Simulation summary

According to PET-OMat-S (machine-learned potential), a neutral Hf vacancy (site 1 of 4) in Hf4Zr3C2N5 [P1] (42-atom cell, from the pure elements) has an energy of formation of 2.40 eV.